First-principles data

We ran DFT-PBEsol on Cd5S2SeTe2 in R3m (+1% biaxial strain in the (0001) plane) and found that its average volume per atom is 29 Å^3/atom.